tetragonal lanthanum silicide (LaSi2) (P42/mmc, tetragonal) by r2SCAN meta-GGA → energy cost of the most favourable interchange of two atoms of different species 5.05 eV